Crystal & System & Functional & Highest occupied level of the slab relative to the vacuum level before the reaction [eV] & Lowest unoccupied eigenvalue of the slab prior to the step (E_vac = 0) [eV] & Change in the supercell dipole moment along the outward surface normal from the pre-reaction surface to the TS [e Å] \\
\hline
α-cristobalite SiO2(101) with a single-silanol surface concentration of 4.9 × 10¹⁴ cm⁻² & reaction Ge-O-H* + AlMe3 → Ge-O-AlMe2* + CH4 (next cycle's ligand exchange; following O-H* + GeCl4 → O-GeCl3* + HCl and then O-GeCl3* + H2O → O-GeCl2(OH)* + HCl and then O-GeCl2(OH)* + H2O → O-GeCl(OH)2* + HCl and then O-GeCl(OH)2* + H2O → O-Ge(OH)3* + HCl; the grafted Ge is bonded to one O of the surface), lateral cell size 1.63 nm² & r²SCAN+rVV10 & -8.07 & -1.61 & -0.20 \\